Simulation summary

Within HISS, near-interfacial V_O defect with one H atom added, a-HfO2 on a-In3GaZn2O8 (5.1 Å into the amorphous HfO2 from interface 1) (remark: one site in one model; the passivant doesn't stay bonded at the defect; the same calculation in HSE06 missed its lab check) is found to have a thermodynamic transition level ε(+3/+1) relative to the valence band maximum of amorphous In3GaZn2O8 of 2.98 eV.
a-Al2O3/a-In3GaZn2O8 interface with a nearby oxygen vacancy (4.2 Å into the amorphous In3GaZn2O8 from interface 2, at a site bonded to 3 In) was studied in HISS (remark: one site in one model; one charge is only metastable; the defect moves or rebonds away from this site; not converged with the cell's size; a lower structure may be missing; the same calculation in HSE06 missed its lab check), where its thermodynamic transition level ε(+2/+1) relative to the valence band maximum of amorphous In3GaZn2O8 equals 4.40 eV.